DFT results

- Al2InIr3 (No. 123): PBEsol volume per atom 14.4 Å^3/atom
- Cs2PtF6 (P-3m1): LDA volume per atom 16.7 Å^3/atom